## tantalum niobium phosphide (TaNbP₄) (space group Cm)
PET-OMat-S (machine-learned potential) results
remark: without LO-TO splitting
highest-frequency Γ mode without LO–TO splitting: 388 cm^-1

## zirconium titanium niobium nitride (ZrTiNb₂N₄) (space group C2/m)
PET-MAD-S 1.6 (machine-learned potential) results
remark: without LO-TO splitting
highest-frequency Γ mode without LO–TO splitting: 585 cm^-1

## scandium aluminum nitride (Sc₃Al₂N₅) (space group C2/m)
MACE-MPA-0 (machine-learned potential) results
remark: without LO-TO splitting
highest-frequency Γ mode without LO–TO splitting: 639 cm^-1

## InGa4P5 (space group R3m)
MACE-MPA-0 (machine-learned potential) results
remark: without LO-TO splitting
highest-frequency Γ mode without LO–TO splitting: 362 cm^-1

## PdNiAu₂ intermetallic (space group P4/mmm)
PBE results
remark: without LO-TO splitting
highest-frequency Γ mode without LO–TO splitting: 205 cm^-1

## SrPtZnGa (space group R3m)
PET-OMat-S (machine-learned potential) results
remark: without LO-TO splitting
highest-frequency Γ mode without LO–TO splitting: 193 cm^-1

## AgAl₆ intermetallic (space group C2/m)
MACE-MPA-0 (machine-learned potential) results
remark: without LO-TO splitting
highest-frequency Γ mode without LO–TO splitting: 260 cm^-1

## NiAg₂Al₅ intermetallic (space group Pmm2)
PBEsol results
remark: without LO-TO splitting
highest-frequency Γ mode without LO–TO splitting: 340 cm^-1

## Zr2SiGe (space group P21/m)
PET-OMAD-S (machine-learned potential) results
remark: without LO-TO splitting
highest-frequency Γ mode without LO–TO splitting: 383 cm^-1

## cadmium mercury zinc sulfide (Cd₂HgZn₂S₅) (space group R3m)
PBE results
remark: without LO-TO splitting
highest-frequency Γ mode without LO–TO splitting: 317 cm^-1

## calcium zirconium oxide (CaZrO₃) (space group P3m1)
MACE-MPA-0 (machine-learned potential) results
remark: without LO-TO splitting
highest-frequency Γ mode without LO–TO splitting: 590 cm^-1

## Fe3Ni2 (space group R-3m)
EAM (force field) results
remark: without LO-TO splitting
highest-frequency Γ mode without LO–TO splitting: 413 cm^-1